* α-cristobalite SiO2(101) with 4.9 single silanols per nm², band of the bend of OH bonded to Si (mixed with the Si-O stretch of OH bonded to Si; motion of the slab's own bonds; the higher in wavenumber of 2 such; 2 modes per cell) at the reacting site before the step O-SiMe3* + Sn(NMe2)4 → O-Sn(NMe2)3* + SiMe3(NMe2) (earlier: SiMe3(NMe2) binds at O-H and loses NMe2 as HNMe2), 1.6 nm² cell: DFT-PBEsol (remark: not checked against measurements; rough, from few k-points) in-plane infrared intensity I_x + I_y per cell 170 km/mol